rhombohedral Ni1 O6 Os1 Sr2 (space group R-3, No. 148) by r²SCAN+U => states at Fermi level with spin-orbit coupling 0.40 per eV per atom